Calculated properties

The (100) surface of Na5HCl4 [I4/mmm] (5.9 Å film) was studied in r²SCAN, where its electron affinity (EA) equals 1.39 eV.